PdAgC2 (P63/mmc) by HSE06 hybrid DFT -> energy of formation 1.89 eV per atom
YSr2 (R-3m), in the Sr2Ca lattice by HSE06 hybrid DFT -> theoretical band gap 0.00 eV
Al2Pt4TiY (P-6m2) by r2SCAN meta-GGA -> resistivity at 300 K 31.3 μΩ cm
PtZrS3Te (P3m1), in the ZrHfS3Te lattice by rVV10 -> density of states within about 0.2 eV of the Fermi level 0.265 states/eV per atom
RhMn2Ge (P4/mmm) by PBEsol+DMFT -> theoretical band gap 0.00 eV
CsRbH2 (R3m) by HSE06 hybrid DFT -> theoretical band gap 3.60 eV
CdCu2SiSeTe3 (Cm), [100] axis strained uniaxially by -3% by HISS -> volume 26.2 Å³ per atom
Co7Rh (Fm-3m), in the RhCu7 lattice by r2SCAN meta-GGA -> mean distance to the nearest neighbour 2.557 Å, mean distance from the Co site to its 12 nearest neighbours 2.557 Å